First-principles data

Q: What does LDA give for a sheet of SnGeSe2 in Pmc21 (3 layers) (remark: doubtful)?
A: The ionization energy is 5.0 eV.

Q: What does PBE give for the (100) surface plane of Li$_{2}$NaRbO$_{2}$ in Pmn2$_{1}$, #31 (5.2 Å film)?
A: The ionization energy is 2.7 eV.

Task: estimate the PBE+D3(BJ) result for the (110) surface plane of zinc blende aluminum monophosphide (11.7 Å film).
Answer: ionization energy 5.7 eV

Task: estimate the PBE+D4 result for the (11$\bar{2}$0) surface plane of In$_{2}$PAs in R3m, #160 (4.3 Å film).
Answer: ionization energy 5.2 eV

Task: estimate the LDA result for the (11$\bar{2}$0) surface plane of AlInPAs in R3m, #160 (4.1 Å film).
Answer: ionization energy 5.7 eV

Task: estimate the PBE0@PBE result for an atomically thin sheet of Al$_{2}$TeSe (remark: doubtful).
Answer: ionization energy 6.0 eV

Q: What does PBE give for the (11$\bar{2}$0) surface plane of ZnCdTe$_{2}$ in R3m, #160 (4.4 Å film)?
A: The ionization energy is 5.3 eV.

Task: estimate the PBEsol result for the (11$\bar{2}$0) surface plane of AlGaNP in P3m1, #156 (7.0 Å film).
Answer: ionization energy 5.4 eV

Q: What does r2SCAN give for the (100) surface plane of InSc$_{2}$YN$_{4}$ in I$\bar{4}$m2, #119 (9.3 Å film)?
A: The ionization energy is 3.8 eV.

Task: estimate the PBEsol result for the (010) surface plane of monoclinic hafnium(IV) oxide in P2$_{1}$/c, #14 (7.7 Å film).
Answer: ionization energy 3.7 eV

Task: estimate the r2SCAN result for an atomically thin sheet of Mo$_{2}$Te$_{3}$S in Cm, #8 (1 layer) (remark: doubtful).
Answer: ionization energy 5.4 eV

Q: What does PBE+D3 give for the (11$\bar{2}$0) surface plane of SnCdPSb in R3m, #160 (4.4 Å film)?
A: The ionization energy is 5.2 eV.